BaSrOI<sub>2</sub> (#46), start: r²SCAN / GW (G0W0@r2SCAN) / calculated bandgap energy 4.93 eV
Mn<sub>3</sub>Ni<sub>4</sub>Be<sub>2</sub>Tl (#139) / r2SCAN+rVV10 / E<sub>form</sub> -0.22 eV/atom
NaInV<sub>2</sub>Cl<sub>6</sub> (#149) / r2SCAN / maximum local moment m<sub>max</sub> 2.49 μ_B / saturation magnetic polarisation J<sub>s</sub> 0.00 T / ferromagnetic stabilization energy relative to the lowest competing magnetic order -1 meV per magnetic atom
EuSi(BO3)2 (R-3) / r2SCAN / E<sub>form</sub> -2.86 eV/atom
BaSrBe<sub>4</sub>P<sub>4</sub> (#12) / r2SCAN / atomic volume 17.5 Å³ per atom
ordered PdBr<sub>0.5</sub>Cl<sub>1.5</sub> (#1) / r2SCAN+rVV10 / E<sub>form</sub> -0.59 eV/atom
CaTiGeO<sub>5</sub> (#15) / r2SCAN / calculated direct gap E<sub>g</sub>^dir 3.34 eV
MgTe (#136) / r2SCAN / ρ 3.58 g/cm3 / ΔE vs. competing phases 33 meV per atom / cohesive energy 3.02 eV/atom; vs experiment: MgTe (phase not stated): cohesive energy = 571 kJ/mol (heats of formation); MgTe (wurtzite, P63mc): density = 3.85 g/cm³